First-principles data

amorphous InGaZnO4, O atom (of a hydroxyl; neighbours Ga at 2.02 Å (which has 5 O), In at 2.28 Å (6 O), In at 2.33 Å (5 O); H at 0.983 Å; 0.98 Å from the defect) at interstitial H (charge +1; as a hydroxyl; nearest metals In at 2.5 Å, In at 2.7 Å, In at 2.7 Å, Ga at 2.7 Å and Ga at 2.8 Å), 1 eV broadening, energy scale calibrated to ZnO's measured peak | LAK with a full core hole on r²SCAN geometries (remark: such values missed their lab check; a learned potential made the glass) | O K-edge absorption onset at a cross section of 0.25 Mb: 533.49 eV | O K-edge XAS centroid (528–548 eV): 539.40 eV | 1st peak energy in O K-XANES (of 4 peaks): 535.0 eV | absorption peak position E_peak at the O K edge (peak 2 of 4): 536.8 eV | energy of the 3rd of 4 peaks in the O K-edge XAS spectrum: 538.8 eV | O K-edge XAS peak position (4th of 4 peaks): 543.8 eV